First-principles data

- single Ru adatom on Mo(110) with Bi in a quarter of its top layer: r²SCAN+rVV10 (remark: the adatom is metastable, as it's lower once it enters or rearranges the surface; the adatom is partly embedded, or the surface buckles under it; the added element's arrangement is assumed) ΔEex (exchange with a surface atom) -1.912 eV